Computed values

CsCaSbI6 (space group P312), 121Sb Mössbauer spectrum | r2SCAN+rVV10 | Sb Mössbauer isomer shift with respect to InSb -8.56 mm/s | electric quadrupole interaction parameter eQV_zz for antimony 0.29 mm/s | electric field gradient (EFG) Vzz at antimony nuclei -0.66 ×10²¹ V/m² | Sb quadrupolar asymmetry parameter ηQ 0.00
monoclinic TaSbO5 (space group #15), Mössbauer hyperfine parameters of 121Sb | r2SCAN | Sb Mössbauer isomer shift with respect to InSb 9.11 mm/s | electric quadrupole interaction parameter eQV_zz for antimony -4.42 mm/s | electric field gradient (EFG) Vzz at antimony nuclei 10.1 ×10²¹ V/m² | Sb quadrupolar asymmetry parameter ηQ 0.83
Gd5Au2Sb (space group I4/mcm), 121Sb Mössbauer spectrum | r2SCAN | Sb Mössbauer isomer shift with respect to InSb 1.64 mm/s | electric quadrupole interaction parameter eQV_zz for antimony -1.08 mm/s | electric field gradient (EFG) Vzz at antimony nuclei 2.46 ×10²¹ V/m² | Sb quadrupolar asymmetry parameter ηQ 0.00
KNa2SbBr6 (space group R3), 121Sb Mössbauer spectrum | r2SCAN+rVV10 | Sb Mössbauer isomer shift with respect to InSb -9.69 mm/s | electric quadrupole interaction parameter eQV_zz for antimony 0.58 mm/s | electric field gradient (EFG) Vzz at antimony nuclei -1.32 ×10²¹ V/m² | Sb quadrupolar asymmetry parameter ηQ 0.00